Simulation summary

Formula, System, Method, Strain energy per atom [meV per atom], Mean in-plane stress σ_∥ (positive = tensile) [GPa]
B1 strontium sulfide, +2.4% equibiaxial strain in (110), PET-MAD-S 1.6 (machine-learned potential), 10.04, 2.370